Calculations on a (1 0 0)-oriented surface of Fe₃GaSi₂ (P2₁2₁2₁) (slab: large) with RPBE yield an adsorption energy of O by RPBE of -0.417 eV. Calculations on the (111) surface of Gd2BeSi3 (Fmmm) with RPBE yield an adsorption energy of O by RPBE of -1.60 eV. Calculations on a (0 0 1)-oriented surface of OSc₂ (I4₁/amd) with RPBE yield an adsorption energy of O by RPBE of -3.39 eV. With RPBE, we obtain for a (1 1 2)-oriented surface of FePd₆Ti (P4/mmm) (slab: large) an adsorption energy of O by RPBE of -0.43 eV. With RPBE, we obtain for a (0001)-oriented surface of Pd₇Sr₂ (R3̄m) an adsorption energy of O by RPBE of 0.65 eV, an adsorption energy of C by RPBE of 2.30 eV and an adsorption energy of C less that of O by RPBE of 1.651 eV. With RPBE, we obtain for a (101̄1)-oriented surface of Al₂CaGe₂ (P3̄m1) an adsorption energy of O by RPBE of -0.502 eV. Calculations on a (101̄4)-oriented surface of C₂HfTa (R3̄m) with RPBE yield an adsorption energy of O by RPBE of 0.29 eV. With RPBE, we obtain for a (1 0 0)-oriented surface of Fe₁₃Ga₃ (Amm2) an adsorption energy of O by RPBE of -0.35 eV, an adsorption energy of C by RPBE of 1.76 eV and an adsorption energy of C less that of O by RPBE of 2.109 eV. Calculations on a (0 0 1)-oriented surface of Sc₅SiTe₄ (I4/m) with RPBE yield an adsorption energy of O by RPBE of -1.31 eV, an adsorption energy of OH by RPBE of -1.19 eV and an adsorption energy of O less that of OH by RPBE of -0.13 eV. Calculations on a (112̄0)-oriented surface of Ca₃MnO₆Zn (R3̄c) with RPBE yield an adsorption energy of O by RPBE of 2.63 eV, an adsorption energy of Cl by RPBE of -0.42 eV and an adsorption energy of O less that of Cl by RPBE of 3.05 eV. With RPBE, we obtain for the (110) surface of LiPd2Sn (Fm-3m) an adsorption energy of O by RPBE of 1.01 eV, an adsorption energy of CO by RPBE of -0.94 eV and an adsorption energy of O less that of CO by RPBE of 1.956 eV. With RPBE, we obtain for a (0001)-oriented surface of BiPt₂Te₃ (P3̄m1) (remark: relaxed again to a volume 9% larger than its try's) an adsorption energy of O by RPBE of 1.695 eV, an adsorption energy of OOH by RPBE of 3.78 eV and an adsorption energy of O less that of OOH by RPBE of -2.09 eV. With RPBE, we obtain for a (0 1 0)-oriented surface of IrTaTi₄ (C2/m) an adsorption energy of O by RPBE of -3.029 eV. With RPBE, we obtain for a (101̄0)-oriented surface of Ba₅Co₅O₁₄ (P3̄m1) an adsorption energy of O by RPBE of 1.80 eV. With RPBE, we obtain for a (101̄2)-oriented surface of Co₃Ti₂Zr (P3̄m1) (slab: large) an adsorption energy of O by RPBE of -2.196 eV. With RPBE, we obtain for a (0001)-oriented surface of CoNb₃S₆ (P6₃22) an adsorption energy of O by RPBE of 1.42 eV, an adsorption energy of CO by RPBE of -1.49 eV and an adsorption energy of O less that of CO by RPBE of 2.91 eV. Calculations on a (2 2 1)-oriented surface of Fe₄Ni₃ (P1̄) with RPBE yield an adsorption energy of O by RPBE of -0.606 eV. With RPBE, we obtain for a (0 0 1)-oriented surface of Ca₂MgPd₂ (Immm) an adsorption energy of O by RPBE of -0.92 eV, an adsorption energy of CO by RPBE of -0.62 eV and an adsorption energy of O less that of CO by RPBE of -0.306 eV. Calculations on a (1 1 0)-oriented surface of MgPt₂Ti (Fm3̄m) with RPBE yield an adsorption energy of O by RPBE of -1.02 eV. Calculations on a (0001)-oriented surface of Na₅Sn₂ (R3̄m) with RPBE (remark: relaxed again to a volume 10% larger than its try's) yield an adsorption energy of O by RPBE of -0.35 eV, an adsorption energy of OH by RPBE of -1.63 eV and an adsorption energy of O less that of OH by RPBE of 1.28 eV. Calculations on a (101̄0)-oriented surface of Hf₃Mn₈Nb (P3m1) with RPBE yield an adsorption energy of O by RPBE of -2.65 eV, an adsorption energy of C by RPBE of 0.86 eV and an adsorption energy of C less that of O by RPBE of 3.52 eV. Calculations on a (1 1 0)-oriented surface of Ag₃BiTe₄ (C2/m) with RPBE (remark: relaxed again to a volume 10% larger than its try's) yield an adsorption energy of O by RPBE of 1.46 eV, an adsorption energy of OOH by RPBE of 4.21 eV and an adsorption energy of O less that of OOH by RPBE of -2.75 eV. With RPBE, we obtain for a (0001)-oriented surface of Pt₂Te₃ (R3̄m) an adsorption energy of O by RPBE of 2.32 eV, an adsorption energy of CO by RPBE of -0.01 eV and an adsorption energy of O less that of CO by RPBE of 2.331 eV. With RPBE, we obtain for a (0 1 0)-oriented surface of GaGeZr (Cmcm) an adsorption energy of O by RPBE of -0.095 eV.